Calculated properties

## Sr6Mg2N (#225), neutral Sr-on-Mg antisite defect (Sr_Mg), relative to the pure elements, supercell of 36 atoms
optB88-vdW results
remark: doubtful: it includes the strain energy of another functional's geometry
ΔEf: 0.63 eV

## W3Mo2S7Se3 (#8), sheet, 1 ML
HSE06+D3(BJ) results
calculated band gap: 2.14 eV

## A15 Nb3Sn (Pm-3n), Au substituting for Sn, 1 in 8
SCAN+rVV10 results
remark: doubtful: it includes the strain energy of another functional's geometry
energy of substitution: 0.34 eV

## NdScO4 (#8)
PBEsol+SOC results
largest on-site spin moment: 2.756 μ_B
maximum absolute m_orb over all atomic sites: 1.769 μ_B

## TiNb2Si6 (#21), substitutional In on the Si site (In_Si) (next to 4 Nb, 9 Si and 1 Ti), on 1 of 24 sublattice sites
MACE-MPA-0 (machine-learned potential) results
energy of substitution: 1.88 eV

## Au3Sb2(010) surface (#55), t_film = 8.4 Å
DFT-PBEsol results
work function Φ: 4.49 eV

## Cu3Au-type PdCu3
r²SCAN+SOC results
average DOS within approximately ±0.4 eV of the Fermi level: 0.352 states/eV per atom

## ScIrGa(10-10) surface (#189), t_film = 12.1 Å
r²SCAN+SOC results
surface energy σ: 1.77 J/m2

## Ca3SiO (#74), substitutional Cr on the Ca site (Cr_Ca) (11-fold site), on 1 of 18 sublattice sites
DFT-PBEsol results
total spin magnetic moment of the cell: 4.033 μ_B
largest on-site spin moment: 3.179 μ_B

## GaBPSb (#8), neutral Sb vacancy (V_Sb) (site 2 of 3), relative to the pure elements, supercell of 24 atoms
MS1 results
remark: doubtful: it includes the strain energy of another functional's geometry
ΔEf: 1.68 eV

## CsAuH3 (#139)
DFT-PBEsol results
calculated band gap: 2.33 eV

## HfRu2In (#123), neutral Hf vacancy (V_Hf), simulation box of 32 atoms
MS0 results
average DOS within approximately ±0.4 eV of the Fermi level: 0.779 states/eV per atom